Calculated properties

1. InGaZnO4 in a low-density amorphous state at 5.53 g/cm³, O atom (bonded to 1 In and 2 Ga; 3.51 Å from the defect) at an O vacancy (charge +2; the missing O was bonded to 2 In and 2 Ga; nearest metals In at 2.3 Å, Ga at 2.5 Å, In at 2.6 Å, Ga at 3.0 Å and Ga at 3.3 Å): HSE06 on r²SCAN geometries (remark: such values missed their lab check; a learned potential made the glass) ¹⁷O quadrupole coupling C_Q (eQV_zz/h) 5.91 MHz